Calculated properties

## acetic acid adsorbed on fluorinated rutile GeO2(110), with 5.6 terminal F and 5.6 bridging F per nm², 0.93 intact molecules per nm²
r²SCAN+rVV10 results
remark: at best metastable, as a reacted form is lower in r2SCAN+rVV10
closest H···F hydrogen-bonding contact, adsorbate O-H as donor: 1.88 Å
maximum adsorption-induced C–O bond length change: -0.019 Å
maximum adsorption-induced O–H bond length change: 0.005 Å
maximum change in C–C bond length upon adsorption: 0.000 Å

## XeF2 on OH/H-terminated Ge(100)-(2×1), one of each per dimer, with the OH groups all on one side of the dimer row, 0.78 intact molecules per nm²
r²SCAN+rVV10 results
remark: at best metastable, as a reacted form is lower in r2SCAN+rVV10
length of the shortest O-H···F H-bond, measured from the surface H atom to the acceptor: 1.88 Å
maximum adsorption-induced Xe–F bond length change: 0.045 Å

## acetylacetone (enol) adsorbed on GaN(10-10), with one NH2 on each top Ga and one H on each top N, coverage 1.01 per nm², intact
r²SCAN+rVV10 results
remark: at best metastable, as a reacted form is lower in r2SCAN+rVV10
length of the shortest N-H···O H-bond, measured from the surface H atom to the acceptor: 2.23 Å
maximum adsorption-induced O–H bond length change: -0.011 Å